Computed values

Task: estimate the DFT-HSE06 result for a vacancy of O next to a vacancy of Zn in wurtzite ZnO [P63mc] (charge +1, spin 1/2, about C1 symmetry, nucleus: O with 3 Zn at 1.99 to 2.00 Å, with the most spin).
Answer: ¹⁷O Fermi contact term -54.8 MHz, anisotropic ¹⁷O hyperfine coupling constant b (A∥ = a + 2b) -124 MHz, ¹⁷O nuclear quadrupole coupling e²Qq/h -13.1 MHz, asymmetry parameter η 0.02, integrated spin magnetization in the atom's Voronoi volume 0.848 electrons and PAW-sphere s spin population of the atom 0.013 electrons

Task: estimate the scalar-relativistic r2SCAN result for a free pair of neutral potassium and palladium atoms (in the lowest electronic state located).
Answer: E(HOMO) at a distance of 0.6 Å -2.11 eV, E(HOMO) at a distance of 0.7 Å -3.32 eV, E(HOMO) at a distance of 0.8 Å -3.44 eV, E(HOMO) at a distance of 0.9 Å -3.42 eV, E(HOMO) at a distance of 1 Å -3.42 eV and E(HOMO) at a distance of 1.1 Å -3.39 eV

Task: estimate the transition-state theory on optB88-vdW//r2SCAN+rVV10 result for C6H6 adsorbed on clean (110) facet of Mo (1.12 nm² supercell, gas pressure 10 Pa) (remark: not checked against measurements).
Answer: log10(equilibrium coverage) of the molecularly adsorbed species at 250 °C, as a fraction of sites and with reactions neglected 0.0

Task: estimate the PBEsol on HSE06 geometries result for Al on Si's site next to N on Si's site in diamond cubic Si [Fd-3m] (charge -1, spin 1/2, about Cs symmetry, nucleus: Si with 4 Si at 2.35 to 2.36 Å, 5.84 Å from the atom with the most spin, mean of 2 alike).
Answer: integrated spin magnetization in the atom's Voronoi volume 0.018 electrons

Q: What does transition-state theory on HSE06-D3(BJ)//r2SCAN+rVV10 give for the reaction O-H* + Ru(tmm)(CO)3 → O-Ru(CO)3(tmm·H)* (Ru(tmm)(CO)3 = tricarbonyl(trimethylenemethane)ruthenium) on OH-terminated wz-CoO(0001), 5.7 bridge-bonded OH per nm², a model for cobalt's native oxide (1.40 nm² supercell, gas pressure 10 Pa) (remark: r2SCAN+rVV10 missed its lab check on sticking probabilities; the saddle may be that of another motion; with estimated vibrations)?
A: The Arrhenius activation energy of the reaction from the adsorbed state at 250 °C is 1.02 eV, the log10 of the first-order rate constant for reaction of the adsorbed species, in s⁻¹, at 250 °C is 2.7, the log10 of the reverse rate constant in s⁻¹ at 250 °C is 6.8 and the log₁₀ of the forward reaction rate per surface site (s⁻¹) at 250 °C, back reaction ignored is -4.8.

Task: estimate the r2SCAN+rVV10 result for a shorted MIM capacitor with a wurtzite AlN(0001) dielectric and W(110) electrodes (10 cation planes thick, bcc W strained to fit the film, abrupt single-domain model, planes counted from the interface that the polarization points away from) (remark: not checked against measurements).
Answer: out-of-plane polar displacement of cations relative to anions in cation layer 7 0.60 angstrom, out-of-plane polar displacement of cations relative to anions in cation layer 8 0.60 angstrom, out-of-plane polar displacement of cations relative to anions in cation layer 9 0.60 angstrom and out-of-plane polar displacement of cations relative to anions in cation layer 10 0.64 angstrom

Task: estimate the LAK on r2SCAN geometries result for an In atom (bonded to 5 O; to 6 O without the defect; 3.43 Å from the defect) at interstitial H (charge -1; as H on metal; nearest metals In at 1.9 Å, In at 2.0 Å, In at 2.8 Å, In at 3.1 Å and In at 3.4 Å) in a-In–Ga–Zn–O with cation ratio In:Ga:Zn = 2:2:1 (remark: such values missed their lab check, which had only other elements; a learned potential made the glass; usually not the lowest form at this charge; the sign means little, as η is near 1).
Answer: ¹¹⁵In quadrupolar coupling constant C_Q -251 MHz

Q: What does PBEsol on r2SCAN geometries give for P on As's site at the intrinsic stacking fault on (111) in AlAs [F-43m] (charge 0) (remark: not checked against measurements)?
A: The segregation energy at the site closest to the fault plane (negative = bound) is 0.004 eV and the minimum segregation energy among sites near the fault, negative if attractive is 0.001 eV.

Q: What does PBEsol on rescaled r2SCAN geometries give for the B interstitial (B<sub>i</sub>) in cubic Pt (platinum) [No. 225] (lowest-energy site, B coordinated by 6 Pt, relative to α-rhombohedral B) (remark: the same calculation in r2SCAN missed its lab check on heats of solution; run without spin, though r2SCAN would give the crystal moments)?
A: The energy of solution ΔE<sub>sol</sub> (ZPE not included) is -0.19 eV.

Q: What does DFT-r2SCAN give for an O atom (neighbours Ga at 1.84 Å (which has 5 O), Ga at 1.85 Å (4 O), Ga at 1.94 Å (5 O), Ga at 2.30 Å (5 O)) in amorphous GaZnO_x (Ga/Zn = 5/1) (defect-free quenched configuration #2) (remark: not checked against measurements; a learned potential made the glass)?
A: The O 1s binding energy shift in the initial-state approximation, relative to the O mean in the pristine film is -0.12 eV.

Task: estimate the vdW-DF2 result for GaMe2(OiPr) adsorbed on bare Cu(111) (molecular adsorption, coverage 0.67 nm⁻²) (remark: the same calculation in r2SCAN+rVV10 missed its lab check; counts from the monomer, though the vapour can be largely dimers).
Answer: adsorption energy (negative if bound) -0.80 eV

Q: What does r2SCAN+rVV10 give for one Ta atom on free-standing monolayer h-BN with a Stone-Wales defect (where it lands from below) (remark: the atom heals the defect)?
A: The Q<sub>B</sub>(Ta) is 0.76 e, the Hirshfeld spin moment of Ta is 2.56 Bohr magnetons, the N↑ − N↓ is 3 Bohr magnetons, the shortest tantalum–nitrogen distance is 2.19 angstrom and the shortest tantalum–boron distance is 2.25 angstrom.

Q: What does LAK on r2SCAN geometries give for an O atom (bonded to 2 In and 1 Zn; 2.89 Å from the defect) at an O vacancy holding one H (charge -1; as H on metal; the missing O was bonded to 3 In and 1 Ga; nearest metals In at 1.6 Å, In at 1.8 Å, In at 2.2 Å, Zn at 3.5 Å and Ga at 3.6 Å) in a-InGaZnO<sub>4</sub> (remark: such values missed their lab check; a learned potential made the glass; metals trap two of the electrons, and in HSE06 such forms are almost never as stable as charge +1)?
A: The NQCC C_Q for ¹⁷O is 4.61 MHz.

Task: estimate the LAK on r2SCAN geometries result for Be-doped GaAs (F-43m, 8.1×10²⁰ cm⁻³, 3.7% of Ga sites substituted) (periodic neutral impurities, r2SCAN lattice of the undoped host, spin-orbit coupling neglected) (remark: not checked against measurements).
Answer: valence band maximum relative to the Fermi level in the undoped crystal with the same hole density and a uniform neutralising background 0.246 eV

Task: estimate the ωB97X-D3(BJ) result for gaseous SnCl4(SMe2)⁺ (doublet, in loosely held pieces, cation of: tetrachloro(dimethyl sulfide)tin).
Answer: net Hirshfeld charge on the Sn atom 0.59 e, minimum Hirshfeld charge on a single Cl atom -0.12 e, maximum Hirshfeld partial charge among the Cl atoms -0.08 e, Hirshfeld spin on Sn 0.01, lowest spin population on an individual chlorine atom from Hirshfeld analysis 0.00 and maximum Hirshfeld N<sub>α</sub> − N<sub>β</sub> on one Cl atom 0.12

Task: estimate the PBE0-D3(BJ) result for the gas-phase reaction ZrF4(NCMe) → ZrF4 + MeCN (NCMe: acetonitrile).
Answer: reactant Zr-N distance to the leaving group 2.448 angstrom, total Wiberg-Mayer bond index to the leaving ligand 0.26, relaxed force constant (1/compliance constant) of the scissile bond 66 N/m, q<sub>Bader</sub>(leaving ligand) in the reactant 0.06 e and D<sub>e</sub> to unrelaxed fragments 95 kJ mol⁻¹